Within GFN1-xTB (tight binding), Al2PAs (space group Pmn21) is found to have a mean atomic volume of 21 Å3/atom. Sr₂ZrHfO₆ (space group P4mm) was studied in PBEsol (remark: doubtful), where its hole effective mass (harmonic mean over directions) equals 1.348 m₀. Hf₂RhGa (space group Pmmm) was studied in r²SCAN (remark: doubtful: it includes the strain energy of another functional's geometry), where its formation energy from the elements equals -0.6 eV per atom. ordered Si₃.₅Ge₁.₅C₂ (space group R3m) (at a pressure of 0.5 GPa) was studied in rev-vdW-DF2, where its volume change equals -0.554 %.